DFT results

Task: estimate the r²SCAN result for InPt6Mg5 in Immm.
Answer: average volume per atom 15.8 Å³/atom

Q: What does MACE-MPA-0 (machine-learned potential) give for HgGeSb2 in I-42d?
A: The average volume per atom is 32.9 Å³/atom.

Q: What does r²SCAN give for Ca6Cu6AsP3Sb2 in P-6?
A: The average volume per atom is 19.1 Å³/atom.

Q: What does rev-vdW-DF2 give for Bi2As2Se4TeS in P2/m?
A: The average volume per atom is 26.6 Å³/atom.